Computed values

L21 MnCu2Al, (110)-oriented surface, t_film = 8.3 Å by PBEsol → vacuum work function 4.62 eV